Computed values

Task: estimate the HSE06 result for lithium tetraiodoaluminate (LiAlI4) (I-4, no. 82).
Answer: calculated minimum direct band gap 4.68 eV, calculated band gap with SOC 4.28 eV and calculated lowest direct bandgap including spin-orbit interaction 4.34 eV

Task: estimate the HSE06 result for Li3SbS4 (I-42m).
Answer: calculated minimum direct band gap 3.37 eV, calculated band gap with SOC 3.31 eV and calculated lowest direct bandgap including spin-orbit interaction 3.35 eV

Task: estimate the HSE06 result for orthorhombic germanium disulfide.
Answer: calculated minimum direct band gap 3.60 eV and calculated band gap with SOC 3.53 eV
As measured, GeS2 (phase not stated) has a band gap of 3.4 eV.

Q: What does HSE06 give for BiIn2AlSe6 (bismuth indium aluminum selenide) (C2/c, no. 15)?
A: The calculated minimum direct band gap is 1.99 eV, the calculated band gap with SOC is 1.59 eV and the calculated lowest direct bandgap including spin-orbit interaction is 1.74 eV.